Computed values

[HSE06 on r²SCAN geometries] amorphous InGaZnO4 (cooled at 270 K/ps), O atom (bonded to 1 In, 1 Ga and 1 Zn; to 1 In, 1 Ga and 2 Zn without the defect; 3.13 Å from the defect) at interstitial H (charge -1; as a hydroxyl; nearest metals Zn at 2.5 Å, Ga at 2.6 Å, Zn at 2.6 Å, Ga at 2.8 Å and In at 2.8 Å) (remark: such values missed their lab check; a learned potential made the glass; it may ionize in a larger cell; metals trap two of the electrons, and in HSE06 such forms are almost never as stable as charge +1): electric quadrupole coupling constant C_Q of the O-17 nucleus = 4.64 MHz